First-principles data

compound & symmetry & case & theory & remark & result & experiment \\
\hline
Nb-doped 2H-MoTe$_{2}$ (P63/mmc) with 4.17% of Mo sites substituted (5.4×10²⁰ cm⁻³) & - & non-SOC calculation, bulk layered phase, ordered array of charge-neutral dopants, undoped lattice constants from r2SCAN+rVV10 & TASK on r2SCAN+rVV10 geometries & not checked against measurements; the sampled k-points may miss some valleys & distance of E$_{F}$ below the VB edge 0.114 eV; distance of the Fermi level below the bottom of the conduction band 1.171 eV & - \\
orthorhombic MoN & No. 62 & Ir$_{\mathrm{Mo}}$ center & optB86b-vdW on r2SCAN geometries & not checked against measurements; the perfect host can distort, which makes this less sure & heat of solution of iridium (references: bulk Ir and bulk Mo) 3.29 eV & - \\
reaction Al(N(CH3)2)2(acac)* → Al(N(CH3)2)2* + acac* on Al/Cu-terminated θ-CuAl2(101) & - & acac: acetylacetonate & rev-vdW-DF2 & this method missed its lab check; the surface itself rearranges & energy barrier for the surface reaction from the adsorbed initial state 0.80 eV; TS energy vs. gas-phase reactant -1.35 eV & - \\
cubic Mg$_{3}$CdTe$_{4}$ & No. 215 & C$_{\mathrm{i}}$ center, atomically ordered alloy & r2SCAN+rVV10 with HSE06 band edges & a lower state may be missing; spin-orbit coupling matters here, and is left out; a charge may not be stable; an unsure finite-size correction; the host's gap may be too narrow & (3+/2+) defect level above the top of the valence band 0.03 eV; (3+/2+) defect level below the bottom of the conduction band 2.72 eV & - \\
Zr-substituted perovskite PbTiO$_{3}$ (4 Zr on Ti sites per 8 formula units) & - & one special quasirandom structure, stress-free, SG Cc, pseudocubic axes a ≤ b ≤ c, single domain, 0 K, clamped & DFT (LDA) & the same calculation in r2SCAN+rVV10 missed its lab check; seems to include a switch that may be irreversible; the cell is polar, so this may be a frozen ferroelectric's response & secant permittivity along a between ±1 MV/cm 413; electric-field-induced polarisation at 1 MV/cm along the stiffer of the ±a directions 9.47 μC/cm²; stored energy density at 1 MV/cm along a (stiffer field polarity) 4.54 J/cm³; a-axis polarisation induced by a field of 1 MV/cm in the more polarisable sense 63.53 μC/cm²; energy stored per unit volume at 1 MV/cm along a, in the more easily polarised sense 13.40 J/cm³ & - \\
Ti(OiPr)4 adsorbed on fluorinated rutile TiO2(110), with 5.2 terminal F and 5.2 bridging F per nm² & - & coverage 0.65 per nm², intact & ωB97M-V//r2SCAN+rVV10 & not checked against measurements; partly dissociated, with a bond stretched by over 18%; depends on the slab's thickness; the surface is metastable, as it has a lower form; at best metastable, as a reacted form is lower in r2SCAN+rVV10 & adsorbate binding energy E$_{b}$ (more negative = stronger binding) -0.96 eV & - \\
clean monoclinic WO$_{3}$(001) surface after O-to-S exchange at 5.5 sites per nm² & - & reaction O(surface) + H2S(g) → S(surface) + H2O(g), periodic surface cell, 1.08 nm² in area & HSE06//r2SCAN+rVV10 & not checked against measurements & mean energy of reaction for building up this coverage from zero 0.36 eV; mean differential reaction energy over the coverage step from 3.7 per nm² to this coverage 0.81 eV & - \\
gaseous AuMe(NH3) & - & name: ammine(methyl)gold & binary-encounter-Bethe (BEB) theory on G0W0 levels//ωB97X-D3(BJ) & not checked against measurements & k$_{ion}$ (Maxwellian electrons, k$_{BT}$ = 2 eV) 8.1e-16 m³/s; k$_{ion}$ (Maxwellian electrons, k$_{BT}$ = 3 eV) 5.2e-15 m³/s; k$_{ion}$ (Maxwellian electrons, k$_{BT}$ = 5 eV) 2.8e-14 m³/s; k$_{ion}$ (Maxwellian electrons, k$_{BT}$ = 10 eV) 1.2e-13 m³/s & - \\
cubic GaAs & No. 216 & Ge_Ga at the Ga core of the 30° Shockley partial dislocation, Burgers vector 1/6⟨112⟩, line along ⟨110⟩, glide plane (111), core structure: glide set, with its core atoms paired along the line, one defect per 16.0 Å of line & HSE06 on r2SCAN geometries & the same calculation in r2SCAN missed its lab check in Si; includes the potential of a charged line, which depends on the cell & E$_{b}$ to the dislocation (q = +1, E$_{b}$ > 0 attractive) 0.78 eV & - \\
reaction CCHCHCHC* → CHCHCHC* + C* on Ru/Si-terminated CsCl-type RuSi(110) precovered with 14.4 Si per nm² & - & slab area 0.97 × 10⁻¹⁴ cm² per cell & optB88-vdW//rev-vdW-DF2 & not checked against measurements; the surface itself rearranges & reaction energy relative to isolated adsorbed species, without coadsorbate interactions 0.49 eV & - \\
gaseous InH2(tBu) & - & name: (tert-butyl)dihydridoindium & binary-encounter-Bethe (BEB) theory on G0W0 levels//ωB97X-D3(BJ) & not checked against measurements & electron impact energy at maximum σ$_{ion}$ 72 eV & - \\
NiSi(010) (clean surface, Pnma indexing, b = shortest axis) & - & Zr atom (bonded to 3 N and 5 C, and to Si and Ni of the surface) of intact adsorbed ZrCp(NMe2)3, adsorbed at a surface density of 0.44 × 10¹⁴ per cm² & r2SCAN on r2SCAN+rVV10 geometries & the thin slab distorts; the surface is metastable, as it has a lower form; partly dissociated, with a bond stretched by over 18% & ground-state Bader charge of Zr 2.09 e; Zr Bader charge (core-hole state, incl. hole charge) 1.73 e; ΔN$_{Bader}$ of the adsorbate (core-hole state minus ground state, overestimates charge transfer) 1.05 & - \\
amorphous indium gallium zinc oxide with an atomic ratio of In:Ga:Zn = 2:1:1 & - & O atom (neighbours Ga at 1.88 Å (which has 4 O), Zn at 1.98 Å (4 O), Zn at 2.15 Å (5 O), In at 2.23 Å (6 O)), pristine, quenched model 8 & DFT-r2SCAN & not checked against measurements; a learned potential made the glass & O 1s BE shift (initial state only) vs. mean O BE of the defect-free film -0.28 eV & - \\
the reaction Ru(tmm)(CO)2* → Ru(tmm)(CO)* + CO* on Al/Ru-terminated RuAl(110) & - & tmm: trimethylenemethane & optB88-vdW//rev-vdW-DF2 & this method puts whole depositions too far uphill & reaction energy relative to isolated adsorbed species, without coadsorbate interactions -0.38 eV & - \\
the reaction N2H4* → NH2NH* + H* on Mo(110) precovered with 12.5 CO per nm² & - & 1.12 nm² cell & r2SCAN+rVV10//rev-vdW-DF2 & the same calculation in rev-vdW-DF2 missed its lab check on clean surfaces' barriers & energy barrier for the surface reaction from the adsorbed initial state 1.35 eV; E$_{a}$,rev (from separately adsorbed products) 2.25 eV; coverage-induced shift of the transition-state energy from its clean-surface value, both relative to the gas phase 0.50 eV & - \\
a-InGaZnO$_{4}$ at a low density of 5.53 g/cm³ & - & O atom (bonded to 1 In, 1 Ga and 1 Zn; 3.36 Å from the defect) at an O vacancy with one H 4.3 Å away (charge +1; as H on metal; the missing O was bonded to 3 Ga and 1 Zn; the metals nearest to the vacant site are Ga at 2.1 Å, Zn at 2.2 Å, Ga at 2.4 Å, Ga at 2.5 Å and Ga at 3.1 Å) & DFT-r2SCAN & not checked against measurements; a learned potential made the glass; the structure isn't a minimum in HSE06; without the cell's charged background, about 0.2 eV higher per unit of positive charge; with the core hole its sign may differ & O 1s BE shift (initial state only) vs. mean O BE of the defect-free film 0.19 eV; O 1s binding energy shift in the initial-state approximation, relative to the same atom without the defect 0.43 eV & - \\
HfZrO4 & Pc & Co on Hf's site, polar orthorhombic phase, Hf and Zr in alternate (001) planes, charge +1, spin 1, about C1 symmetry, nucleus: O with 1 Co at 1.85 Å and 2 Zr at 2.09 to 2.21 Å, 1.85 Å from the atom with the most spin & DD-PBE0 on HSE06 geometries & a lower, rearranged state exists; the ground state is unsure & isotropic ¹⁷O HFCC -4.17 MHz; uniaxial hyperfine constant b of the oxygen-17 nucleus (A∥ = a + 2b) -6.92 MHz; eQV_zz/h at the ¹⁷O nucleus -6.87 MHz; local spin population from Voronoi analysis 0.015 electrons & - \\
monoclinic ZrO$_{2}$ & - & Va$_{\mathrm{O}}$-Ga$_{\mathrm{Zr}}$ complex, charge +2, spin 1/2, on the O site with 3 Zr at a mean 2.09 Å, about C1 symmetry, nucleus: Zr with 7 O at 2.04 to 2.28 Å, 4.7 Å from the atom with the most spin & DD-PBE0 on HSE06 geometries & the isotropic part lacks core polarization & axial hyperfine parameter b of ⁹¹Zr (defined by A∥ = a + 2b) -1.41 MHz & - \\
gas-phase ligand-exchange reaction ScHCl$_{2}$ + AlH$_{3}$ → ScH$_{2}$Cl + AlH$_{2}$Cl & - & - & r2SCAN-D4//ωB97X-D3(BJ) & not checked against measurements & ΔH$_{r}$(T = 298 K) 67.9 kJ/mol & - \\
monoclinic HfO2 & P21/c & Ba on Hf's site next to Ta on Hf's site, in its lowest form at each charge & DFT-r2SCAN & the spin is unsure; the pair may not be bound; not checked against measurements & ΔV$_{rel}$ (q = -3, E$_{F}$ = E$_{V}$) 23.2 Å3; Ω$_{rel}$ for q = -3 with E$_{F}$ at the conduction-band minimum 20.6 Å3 & - \\
AlN(10-10) surface with every topmost Al capped by one NH$_{2}$ and every topmost N by one H & - & Cl atom (in Cl3Si; bonded to Si; Cl-Si 2.21 Å) of the adsorbed product of the step N-H* + SiCl4 → N-SiCl3* + HCl, adsorbed at a surface density of 1.08 × 10¹⁴ per cm² & HSE06 ΔSCF on r2SCAN+rVV10 geometries & not checked against measurements; the product may have lower forms & Cl 2p3/2 binding energy shift relative to Cl bonded to Si in gas-phase SiCl$_{4}$ -4.64 eV & - \\
Mg on Ga's site with added H near the interface of Al2O3 on GaN(0001) & - & 6.2 Å into the GaN from interface 1, the Ga face, (0001), of GaN against Al2O3 & HISS & one site in one model; not checked against measurements & hydrogen binding energy (positive when bound, relative to the free atom) for a charge-conserving reaction at q = 0 3.94 eV; energy cost of removing the bound H as a free atom with the Fermi energy at the valence band edge E$_{v}$ of GaN 3.94 eV; BE w.r.t. free H atom (positive = bound, midgap E$_{F}$ in GaN) 2.34 eV; binding energy with respect to free atomic hydrogen for a Fermi level at the GaN conduction-band edge (positive means favourable) 0.32 eV & - \\
bare hex-La$_{2}$O$_{3}$(0001) & - & ordered monolayer of the alcohol C8H18O (R-OH → RO* + H*, R = octyl, H* on a surface anion), 2-molecule cell, 3.74 molecules/nm² & BEEF-vdW on rev-vdW-DF2 geometries & this kind of calculation missed its lab check; such changes were mostly too negative; includes a rearrangement of the surface & work function change upon coating (vacuum level shift, no band bending) -1.22 eV & - \\
gas-phase dissociative ionization e⁻ + La(NH2)(NEtMe)2 → La(NEtMe)2⁺ (rearranged) + NH2 + 2 e⁻ & - & - & B2GP-PLYP-D3(BJ)//ωB97X-D3(BJ) & not checked against measurements & thermochemical threshold at 0 K 8.41 eV & - \\
tetragonal P42/nmc Hf$_{0.5}$Zr$_{0.5}$O$_{2}$ with Tb substituting 18.8% of the cation sites and charge-compensating vacancies on 4.69% of the O sites & - & cell and ions relaxed to zero stress, single Hf$_{13}$Zr$_{13}$Tb$_{6}$O$_{61}$ SQS cell & r2SCAN+rVV10 & the tetragonal cell is distorted, and is tetragonal only on average; nearer to cubic than to tetragonal & CN_eff(Tb) 7.3; mean interatomic distance from Tb to its bonded neighbors 2.343 Å; CN_eff(Hf) 6.8; mean interatomic distance from Hf to its bonded neighbors 2.136 Å; CN_eff(Zr) 6.8; mean interatomic distance from Zr to its bonded neighbors 2.157 Å & - \\
ZnSe (F-43m) with As on 6.25% of the Se sites (1.4×10²¹ cm⁻³) & - & periodic array of neutral dopants, at the undoped r2SCAN lattice, no spin-orbit coupling & TASK on r2SCAN geometries & not checked against measurements & E$_{V}$ − E$_{F}$ (undoped host with the same number of holes in jellium) 0.226 eV & - \\
amorphous SiO$_{2}$ surface with 4.1 OH groups per nm² & - & band of the C-C stretch of CH3 bonded to C (mixed with the C-C stretch of CH2 bonded to C and Si; one mode per cell) at the reacting site after the step O-H* + Si(nPr)(OMe)3 → O-Si(nPr)(OMe)2* + MeOH, computational cell 1.5 nm² in area & DFT-PBEsol & not checked against measurements; one small patch, and a learned potential made the glass; another conformer than in r2SCAN+rVV10; the product may have lower forms; rough, from few k-points & sum of the two in-plane components of the infrared intensity per cell 6.6 km/mol & - \\
hexagonal Ti(11-27) surface & No. 194 & non-reconstructed, misoriented from the (0001) plane & RPBE on rescaled PBEsol geometries & not checked against measurements & work function 3.40 eV & Ti (hcp, P63/mmc): work function 4.33 eV \\
FeCl$_{2}$ (10-14) surface & - & reaction Fe* + 2 Cl* + 2 CH3CN(g) → Fe vacancy + FeCl2(CH3CN)2(g) at a top Fe atom (originally bonded to 5 Cl), periodic surface cell, 1.50 nm² in area & HSE06-D3(BJ)//r2SCAN+rVV10 & not checked against measurements; includes a rearrangement of the surface; the vacancy's form may be peculiar to r2SCAN+rVV10 & overall reaction energy per removed atom 1.86 eV & - \\
TiAl3 (titanium trialuminide) & I4/mmm, no. 139 & potassium replacing titanium, chemical potentials bounded by the elemental phases or spontaneous vacancy formation, competing compounds not considered & optB86b-vdW on r2SCAN geometries & not checked against measurements & solution energy of K under Ti-rich conditions, relative to bulk K 4.83 eV; solution energy of K under Al-rich conditions, relative to bulk K 3.21 eV & - \\
[Ru(C$_{6}$H$_{4}$O$_{2}$)$_{2}$(OH)(H$_{2}$O)]²⁻ anion in water & - & octahedral, doublet, ligand bound by 4 phenolic O; ligand, in any protonation state: catecholate & B3LYP-D4/C-PCM with no outer waters & - & O–H bond length for the most positively charged H 0.972 Å; E$_{ZPE}$ 553.5 kJ/mol; number of atoms directly bonded to the ruthenium atom 6 & - \\
3C-SiC & - & Va$_{\mathrm{Si}}$-P$_{\mathrm{Si}}$ complex, 3C polytype, charge 0, spin 3/2, about Cs symmetry, nucleus: Si with 4 C at 1.83 to 1.92 Å, 4.91 Å from the atom with the most spin, mean of 2 alike & r2SCAN on HSE06 geometries & the isotropic part lacks core polarization & isotropic hyperfine constant a(²⁹Si) 9.95 MHz; axial spin-dipolar term b of the ²⁹Si A-tensor (A∥ = a$_{iso}$ + 2b) -0.17 MHz & - \\